Computed values

formula, system, functional, remark, result
CH3CHCH* → CH3CCH* + H* on Ru(0001), -, r²SCAN+rVV10//rev-vdW-DF2, not checked against measurements, energy of reaction with all species adsorbed separately -0.56 eV
clean Mo(110) surface, "reaction MoCl5 → MoCl4* + Cl* at a full inhibitor layer of aniline (bound by aniline → C6H6N* + ½ H2; 2.6 per nm²), A = 1.54 nm² per cell", r²SCAN+rVV10, "not checked against measurements; the inhibitors move aside, over an unknown barrier", energy change of reaction from isolated reactants to adsorbed products -1.97 eV
amorphous SiO2 with 4.1 OH per 100 Å² of surface, "reaction [C7H17NO2Si]H* + HfCl4 → [C7H17NO2Si]HfCl3* + HCl at a full inhibitor layer of (3-aminopropyl)triethoxysilane (bound by APTES + H* → SiC7H18NO2* + C2H6O; 1.4 per nm²), A = 1.45 nm² per cell", r²SCAN+rVV10, not checked against measurements; one patch of a glass that a learned potential made; the slab has a lower form, ΔEr for non-interacting reactants going to non-interacting products 0.77 eV